Simulation summary

[RPBE//r²SCAN+rVV10] TiN(111) capped by 1 ML O in the next-layer N positions, with one in three O bearing H, reaction O-H* + MoOF4 → O-MoF4(OH)*, A = 0.93 nm² per cell (remark: not checked against measurements): ΔE_rxn (separated reactants → adsorbed products) = 0.12 eV
[HSE06-D3(BJ)//r²SCAN+rVV10] amorphous TiO₂ surface bearing 4.1 OH groups per nm², reaction O-H* + Hf(MeCp)2Me(OMe) → O-Hf(MeCp)2(OMe)* + CH4 (Hf(MeCp)2Me(OMe) = methoxo(methyl)bis(methylcyclopentadienyl)hafnium), A = 1.46 nm² per cell (remark: not checked against measurements; one patch of a glass that a learned potential made): ΔE_rxn (separated reactants → adsorbed products) = -3.41 eV, reaction energy including product desorption, relative to the separated reactants = -3.05 eV, energy cost of desorbing the volatile by-product = 0.35 eV
[r²SCAN + transition-state theory with r²SCAN vibrations] niobium disilicide (NbSi₂) (space group P6₂22), no deviation from stoichiometry (remark: this method missed its lab check on diffusion in compounds; a lower path may exist): E_a(Si, ⊥ c, 300 °C) for net transport, non-tracer = 2.90 eV, log10[D_Si (cm² s⁻¹)] for net mass transport, not tracer diffusion, at 100 °C, ⊥ c = -40.7, log10[D_Si (cm² s⁻¹)] for net mass transport, not tracer diffusion, at 300 °C, ⊥ c = -27.1, log10[D_Si (cm² s⁻¹)] for net mass transport, not tracer diffusion, at 400 °C, ⊥ c = -23.3, in-plane (basal) D_0 for net mass transport of Si, non-tracer = 0.03 cm²/s, activation volume of the non-tracer, net-transport diffusivity of Si within the ab plane = 1.00 atomic volumes
[ωB97M-V/SMD//B3LYP-D4] SiH₂(OH)-Si(GeH₃)₃ + HF reaction in water (Si-Si cleavage, SiGe cluster model), 3 additional explicit water molecules, 1 M etchant, associative mechanism (remark: this method missed its lab check; the change with temperature is unreliable): Gibbs free energy of activation ΔG‡ at 80 °C for the greatest climb from the reactants or any previously reached minimum = 72.0 kJ/mol, log₁₀(k_TST/s⁻¹) per bond (80 °C, [etchant] = 1 M) = 2.2
[PBEsol on HSE06 geometries] indium gallium zinc oxide (InGaZnO₄) (space group P2/m), nearest-neighbor Mg(Zn)–Zn(Ga) pair, Ga and Zn ordered in rows, charge 0, spin 1/2, about C1 symmetry, nucleus: O with 1 Mg at 2.00 Å and 3 In at 2.17 to 2.18 Å, 2.85 Å from the atom with the most spin: Fermi contact hyperfine coupling a_iso of ¹⁷O = -0.63 MHz, uniaxial hyperfine constant b of the oxygen-17 nucleus (A∥ = a + 2b) = -3.74 MHz, ¹⁷O C_Q = 1.88 MHz, site spin magnetisation (Voronoi-cell integration) = 0.022 electrons
[r²SCAN with HSE06 band edges] ferroelectric lithium metatantalate, Niᵢ (remark: a lower state may be missing; a charge may not be stable; such peaks were too low in GaN): luminescence peak if a centre of charge +3 captures an electron radiatively = 2.44 eV
[r²SCAN+rVV10] atomic O adsorbed on fluorinated bixbyite In2O3(111), with 3.4 bridging F per nm², 0.56 adsorbates per nm² (remark: not checked against measurements; a bond of the surface opens): adsorption energy (negative if bound) = -2.14 eV, adsorption energy relative to ½ O₂ = 0.70 eV
[ωB97X-D3(BJ)] gaseous SiHF2Cl⁺, doublet, cation of: chlorodifluorosilane: unpaired spin population on each fluorine from Hirshfeld analysis = 0.01, Hirshfeld ρ_s(Cl) = 0.96
[PBE0-D3(BJ)/SMD//B3LYP-D4] Si–N bond cleavage by F⁻ in the silicon nitride cluster model Si(NH₂)F₂-N(SiH₃)₂ in aqueous solution, 3 additional explicit water molecules, 1 M etchant, associative mechanism (remark: this method missed its lab check): TS4 free energy referenced to the infinitely separated reactants (Si–N bond rupture and H transfer, 25 °C) = 36.1 kJ/mol, ΔG of the product complex vs. separated reactants (25 °C) = -24.6 kJ/mol
[r²SCAN+rVV10] wurtzite Al₀.₆₇Sc₀.₃₃N doped with Ca on 12.5% of cation sites and charge-compensated by vacancies on 4.17% of the N sites, unstressed, disorder represented by a single Al₂₆Sc₁₆Ca₆N₄₆ quasirandom cell: ECN(N) = 3.6, mean interatomic distance from N to its bonded neighbors = 1.966 Å
[DFT-HSE06] carbon (C) (space group Fd-3m), interstitial cobalt diffusion, path: the lowest for long-range travel, charge 0 (remark: a rival form or path lies close; the same calculation in r2SCAN missed its lab check): activation volume for migration (positive when the barrier increases with pressure) = -0.7 Å3, lowest slope of migration energy vs. tensile biaxial strain in the (001) plane among hop orientations = 7 meV/%, strain derivative of the migration barrier for biaxial strain in the (001) plane (tensile positive), maximum over orientations = 63 meV/%, minimum strain derivative of the migration barrier over orientations, uniaxial stress along [110] (tensile strain positive) = -239 meV/%, maximum strain derivative of the migration barrier over orientations, uniaxial stress along [110] (tensile strain positive) = 246 meV/%
[PBE0-D3(BJ)/SMD//B3LYP-D4] aqueous cleavage of the Hf-O bond of Hf(OH)3-OTi(OH)3 (a cluster model of doped or mixed HfO2) by HF2⁻, microsolvated by 3 extra waters, 1 mol/L etchant, metal binds the entering ligand first (remark: this method missed its lab check; another path, with a much lower barrier, may be taken instead; the metal has fewer neighbors than in many solids, so may react far more easily than its film; the metal may hold too few waters; ωB97M-V's barriers on metals are below measured ones; forms with a further bridge, which can be much lower, were left out): Gibbs free energy of activation ΔG‡ at 25 °C for the greatest climb from the reactants or any previously reached minimum = 63.5 kJ/mol, log₁₀(k_TST/s⁻¹) per bond (25 °C, [etchant] = 1 M) = 1.7